Simulation summary

According to HSE06, ScInO₃ [P2/m, #10] has an average volume per atom of 20.0 Å³/atom. At the r²SCANh level, Rb₂LiRhF₆ [Fm3̄m, #225] shows a calculated electronic band gap of 3.75 eV.